Computed values

[r²SCAN+rVV10//rev-vdW-DF2] the reaction cyclo[C(CHCH3)CHCHCHCHCH]* → cyclo[C(CHCH2)CHCHCHCHCH]* + H* on Ru(0001) precovered with 2.0 CN per nm², 1.02 nm² cell (remark: not checked against measurements): reaction energy with each species adsorbed separately = -0.42 eV
[rev-vdW-DF2//r²SCAN+rVV10] bare Mo(110), reaction OctSH → C8H17S* + H* (by C-H scission; OctSH = 1-octanethiol), 1.54 nm² cell (remark: not checked against measurements): reaction energy from the separated reactants to the adsorbed products = -2.43 eV
[rev-vdW-DF2] splitting of chemisorbed Al(C₂H₅)Cl into adsorbed Al(C₂H₅) and a chlorine adatom on Al-terminated θ-CuAl₂(001) (remark: this method puts whole depositions too far uphill): reaction energy with each species adsorbed separately = 0.23 eV
[rev-vdW-DF2] reaction Ni(EtCp)2* → Ni(cyclo[C(CHCH3)CHCHCHCH])(EtCp)* + H* on Si-terminated NiSi2(111) (remark: this method puts whole depositions too far uphill): reaction energy with each species adsorbed separately = -0.32 eV
[rev-vdW-DF2//r²SCAN+rVV10] monoclinic ZrO₂(1̄11), hydroxylated (4.5 bridging OH per nm²), reaction Ru(EtCp)(NC4H4) → Ru(NC4H4)* + EtCp* (Ru(EtCp)(NC4H4) = (ethylcyclopentadienyl)(pyrrolyl)ruthenium), 1.33 nm² cell (remark: not checked against measurements): reaction energy from the separated reactants to the adsorbed products = 1.38 eV
[rev-vdW-DF2//r²SCAN+rVV10] amino-functionalized HfO₂(001) (monoclinic phase, μ-NH₂ coverage 3.8/nm², μ-OH coverage 3.8/nm²), reaction N-H* + SiMe3(NMe2) → N-SiMe3* + HNMe2 (SiMe3(NMe2) = (dimethylamino)trimethylsilane), 1.06 nm² cell (remark: not checked against measurements; the slab has a lower form): reaction energy from the separated reactants to the adsorbed products = -0.52 eV, reaction energy from the separated reactants to the separated products = -0.20 eV, E_des of the gaseous product = 0.32 eV
[optB88-vdW//rev-vdW-DF2] I abstraction from adsorbed cyclo[CH(SiI)CHCHCHCH] giving adsorbed cyclo[CH(Si)CHCHCHCH] and adsorbed I on Ru/Si-terminated CsCl-type RuSi(110) (remark: not checked against measurements): reaction energy with each species adsorbed separately = 0.12 eV
[RPBE//rev-vdW-DF2] CH₂CHOH* → CH₂COH* + H* on Ir(111) (remark: not checked against measurements): reaction energy with each species adsorbed separately = -0.49 eV
[r²SCAN+rVV10] clean (100)-oriented TiN surface, reaction [C2H6N]* + Ru(dmbd)(CO)3 → [C2H6N]Ru(dmbd)(CO)2* + CO (Ru(dmbd)(CO)3 = tricarbonyl(2,3-dimethylbutadiene)ruthenium) at a full inhibitor layer of bis(dimethylamino)dimethylsilane (bound by SiMe2(NMe2)2 → SiC4H12N* + C2H6N*; 1.1 per nm²), 1.78 nm² cell (remark: not checked against measurements): reaction energy from the separated reactants to the separated products = 0.65 eV
[RPBE//rev-vdW-DF2] the reaction CH4* → CH3* + H* on W(110) (remark: not checked against measurements): reaction energy with each species adsorbed separately = -0.42 eV
[r²SCAN+rVV10] bare (111) face of copper, reaction Ru(EtCp)2 → C14H17Ru* + H* (by C-H scission; Ru(EtCp)2 = bis(ethylcyclopentadienyl)ruthenium) at a full inhibitor layer of pyridine (bound by pyridine → C5H4N* + ½ H2; 4.7 per nm²), less one molecule per cell,, 1.48 nm² cell (remark: not checked against measurements): reaction energy from the separated reactants to the adsorbed products = 0.54 eV
[optB88-vdW//rev-vdW-DF2] the reaction MeCpH* → (MeCp)* + H* on Rh(111), MeCpH: 1-methylcyclopentadiene (remark: not checked against measurements): reaction energy with each species adsorbed separately = -0.49 eV
[HSE06-D3(BJ)//r²SCAN+rVV10 with a ωB97M-V cluster correction] a-SiO₂ (4.1 Si-CH₃/nm²), etch step (*O)3Si(CH3) + HF(g) → (*O)3SiF + CH4(g) (HF replacing CH3), at the Si that starts bonded to O at 1.61, O at 1.64, O at 1.66 and C at 1.84 Å, whose 1.84 Å bond breaks, 1.45 nm² cell (remark: not checked against measurements; may include the release of crowding strain; one patch of a glass that a learned potential made; one site of one small amorphous model): reaction energy from separated reactants to separated products = -1.61 eV, reaction energy ΔEr (free reactants to adsorbed products, desorption excluded) = -1.73 eV, desorption energy E_des of the volatile product = 0.12 eV
[rev-vdW-DF2] NiSi(111) surface reaction SiCl₂N(C(CH₃)(NCH(CH₃)₂))(CH(CH₃)₂) → iPr-amd + SiCl₂ (Ni/Si termination, all species adsorbed), iPr-amd: N,N'-diisopropylacetamidinate (remark: not checked against measurements): reaction energy with each species adsorbed separately = -0.57 eV
[rev-vdW-DF2//r²SCAN+rVV10] a-TiO₂ slab with 4.1 surface OH per nm², reaction O-H* + Mo(cht)(CO)3 → O-Mo(CO)3(cht·H)* (Mo(cht)(CO)3 = tricarbonyl(cycloheptatriene)molybdenum), 1.46 nm² cell (remark: not checked against measurements; one patch of a glass that a learned potential made): reaction energy from the separated reactants to the adsorbed products = -0.77 eV
[RPBE//rev-vdW-DF2] splitting of adsorbed CH₃NCH₂ into adsorbed CH₃NCH and one hydrogen adatom on the silicon-terminated (101̄1) plane of hexagonal MoSi₂ (remark: not checked against measurements): reaction energy with each species adsorbed separately = 0.02 eV
[optB88-vdW//r²SCAN+rVV10] bare C54-TiSi2(001), reaction HfCl4 → HfCl3* + Cl* at a full inhibitor layer of bis(dimethylamino)dimethylsilane (bound by SiMe2(NMe2)2 → SiC4H12N* + C2H6N*; 1.3 per nm²), less one molecule per cell,, 1.57 nm² cell (remark: not checked against measurements; its electronic state is in doubt; the slab has a lower form): reaction energy from the separated reactants to the adsorbed products = -3.56 eV
[HSE06-D3(BJ)//r²SCAN+rVV10] otherwise H-terminated Si(001)-(2×1) with rebonded SB steps, reaction Br* + H* → HBr(g) (recombinative desorption) at the two atoms of the upper terrace's last dimer (Ge-Br and Ge-H), 4.73 nm² cell (remark: not checked against measurements): reaction energy including product desorption = 2.36 eV, surface reaction energy excluding product desorption = 2.00 eV, desorption energy of the gas-phase product = 0.37 eV
[HSE06-D3(BJ)//r²SCAN+rVV10] Si(100)-(2×1):Cl with one Cl per dimer atom, reaction Cl* + SiHCl3 → H* + SiCl4, 1.18 nm² cell (remark: not checked against measurements): reaction energy from the separated reactants to the adsorbed products = -0.36 eV, reaction energy from the separated reactants to the separated products = 0.06 eV, E_des of the gaseous product = 0.42 eV
[HSE06-D3(BJ)//r²SCAN+rVV10] β-Si₃N₄(0001) terminated with 6.0 NH₂ and 6.0 NH groups per nm², reaction N-H* + N-Si(SiCl3)Cl2* → (N)2Si(SiCl3)Cl* + HCl (later ligand exchange; following N-H* + Si2Cl6 → N-Si(SiCl3)Cl2* + HCl; the grafted Si is bonded to one NH of the surface; SiCl3 = trichlorosilyl), 1.50 nm² cell (remark: not checked against measurements; may be largely strain; other bonds change too): reaction energy including product desorption = 1.88 eV, surface reaction energy excluding product desorption = 0.73 eV, desorption energy of the gas-phase product = 1.15 eV